{"formula": "C2InTi3 MAX phase", "xc": "r2SCAN meta-GGA", "compression modulus [GPa]": 161}
{"formula": "NaCl-type terbium monotelluride", "xc": "r²SCAN+rVV10", "compression modulus [GPa]": 72}
{"formula": "O11Sc2Si4", "sg": "No. 15", "xc": "r2SCAN meta-GGA", "compression modulus [GPa]": 104}
{"formula": "Co3Ga4Pt", "sg": "No. 123", "xc": "r2SCAN meta-GGA", "compression modulus [GPa]": 183}
{"formula": "Ca3MgNi8O16", "sg": "No. 6", "xc": "r2SCAN meta-GGA", "compression modulus [GPa]": 190}
{"formula": "CoKMn2O6", "sg": "No. 63", "xc": "r²SCAN+U", "compression modulus [GPa]": 71}
{"formula": "Sr2Rh3Ir2B4", "sg": "Cmmm", "xc": "r2SCAN meta-GGA", "compression modulus [GPa]": 153}
{"formula": "Al4Cu3Ga4Ni", "sg": "No. 215", "xc": "DFT (PBEsol)", "compression modulus [GPa]": 107}
{"formula": "CdAl2S4 (cadmium thioaluminate)", "sg": "No. 63", "xc": "r2SCAN meta-GGA", "compression modulus [GPa]": 33, "expt.": "CdAl2S4 (defect chalcopyrite, I-4): bulk modulus 44.6 GPa (second-order Birch-Murnaghan fit, high-pressure X-ray diffraction)"}
{"formula": "Y4Cr2NbSbO14", "sg": "C2/m", "xc": "r²SCAN+U", "compression modulus [GPa]": 188}
{"formula": "BiIn2Te", "sg": "No. 123", "xc": "DFT (PBEsol)", "compression modulus [GPa]": 50}
{"formula": "Al2WN3", "sg": "I4/mmm", "xc": "r2SCAN meta-GGA", "compression modulus [GPa]": 281}
{"formula": "Rb2Si2O5", "sg": "R-3", "xc": "r2SCAN meta-GGA", "compression modulus [GPa]": 33}
{"formula": "C3NbTa5", "sg": "No. 157", "xc": "r2SCAN meta-GGA", "compression modulus [GPa]": 267}
{"formula": "Ti2V3C5", "sg": "R-3m", "xc": "r2SCAN meta-GGA", "compression modulus [GPa]": 298}
{"formula": "LiPdBe2", "sg": "Fm-3m", "xc": "r2SCAN meta-GGA", "compression modulus [GPa]": 114}
{"formula": "As3NaSi2Sn", "sg": "No. 173", "xc": "r2SCAN meta-GGA", "compression modulus [GPa]": 47}
{"formula": "As2GaY", "sg": "No. 33", "xc": "r2SCAN meta-GGA", "compression modulus [GPa]": 58}
{"formula": "B2Fe2W", "sg": "No. 127", "xc": "r2SCAN meta-GGA", "compression modulus [GPa]": 262}
{"formula": "O6Pd2Ti", "sg": "No. 12", "xc": "r2SCAN meta-GGA", "compression modulus [GPa]": 121}
{"formula": "B31 rhodium germanide", "xc": "r2SCAN meta-GGA", "compression modulus [GPa]": 170}
{"formula": "La3Ni2B2N3", "sg": "I4/mmm", "xc": "r2SCAN meta-GGA", "compression modulus [GPa]": 153}
{"formula": "AlGaY", "sg": "No. 187", "xc": "r2SCAN meta-GGA", "compression modulus [GPa]": 75}
{"formula": "Al4Ni", "sg": "No. 74", "xc": "r2SCAN meta-GGA", "compression modulus [GPa]": 110}